First-principles data

Ge₆Si₃C (R3m, #160), (0001) biaxial strain, ε_∥ = +2.4%, ε_⊥ = 0 by r2SCAN => ⟨d_NN⟩ 2.318 Å, shortest C–neighbor distance in the first coordination shell 1.993 Å, maximum first-shell C–neighbour separation r_max 1.993 Å
PbHgSeTe (P4mm, #99), keeping the PbSnSeTe lattice by r2SCAN => ⟨d_NN⟩ 2.899 Å, mean bond length between the Hg site and its 6 nearest neighbours 3.165 Å
Lu₂GeSe (R3̄m, #166), keeping the Lu₂SiSe lattice by r2SCAN => ⟨d_NN⟩ 2.815 Å, mean bond length between the Ge site and its 6 nearest neighbours 2.782 Å
MoN (P63/mmc), +1.5% shear strain between [0001] and [11-20] by r2SCAN => ⟨d_NN⟩ 2.143 Å, shortest N–neighbor distance in the first coordination shell 2.124 Å, maximum first-shell N–neighbour separation r_max 2.226 Å
NbWC₂ (Pmm2, #25), +3% [100] uniaxial strain, lateral dimensions fixed by r2SCAN => ⟨d_NN⟩ 2.242 Å, shortest W–neighbor distance in the first coordination shell 2.224 Å, maximum first-shell W–neighbour separation r_max 2.259 Å
Ta₄W₅ (C2/m, #12), keeping the V₄W₅ lattice by r2SCAN => ⟨d_NN⟩ 2.648 Å, mean bond length between the Ta site and its 8 nearest neighbours 2.686 Å
Li₃MgAl₄ (P4̄m2, #115), keeping the Li₃MgIn₄ lattice by r2SCAN => ⟨d_NN⟩ 3.011 Å, mean bond length between the Al site and its 10 nearest neighbours 3.057 Å
PbNiBiF (P4/nmm), +1.5% uniaxial strain along [001], other dimensions held by PBEsol => ⟨d_NN⟩ 2.563 Å, shortest Pb–neighbor distance in the first coordination shell 2.526 Å, maximum first-shell Pb–neighbour separation r_max 2.526 Å
Mg₄Li₃Ge (R3̄m, #166), keeping the Mg₄Ag₃Ge lattice by r2SCAN => ⟨d_NN⟩ 2.839 Å, average distance from the Li site to its first coordination shell 3.011 Å
PtAl₄Ga (P4/mmm, #123), keeping the PtAl₄Si lattice by r2SCAN => ⟨d_NN⟩ 2.543 Å, mean bond length between the Ga site and its 8 nearest neighbours 2.609 Å
As₂S₂Se (R3̄m, #166), (0001) biaxial strain, ε_∥ = +1.5%, ε_⊥ = 0 by HSE06+D3 => ⟨d_NN⟩ 2.550 Å, shortest As–neighbor distance in the first coordination shell 2.494 Å, maximum first-shell As–neighbour separation r_max 2.772 Å
TiTa₂Ge₂ (P4/mbm, #127), +6.75% shear, axes [001] and [100] by r2SCAN => ⟨d_NN⟩ 2.561 Å, shortest Ti–neighbor distance in the first coordination shell 2.627 Å, maximum first-shell Ti–neighbour separation r_max 2.637 Å
Fe₃Pt (Pm3̄n, #223), up-up-down spin configuration by PBEsol => ⟨d_NN⟩ 2.397 Å
C₄H₆N₂S₂Ge (Pmmn, #59), keeping the C₄H₆N₂S₂Sn lattice by HSE06+D3 => ⟨d_NN⟩ 1.229 Å, mean bond length between the Ge site and its 4 nearest neighbours 1.887 Å
Ru4Pt (Immm), on the lattice of Ru4Ni by r2SCAN => ⟨d_NN⟩ 2.579 Å, mean bond length between the Pt site and its 12 nearest neighbours 2.669 Å
HfPdFeGa (I4̄m2, #119), +2.4% shear, axes [001] and [110] by PBEsol => ⟨d_NN⟩ 2.646 Å, shortest Ga–neighbor distance in the first coordination shell 2.638 Å, maximum first-shell Ga–neighbour separation r_max 2.709 Å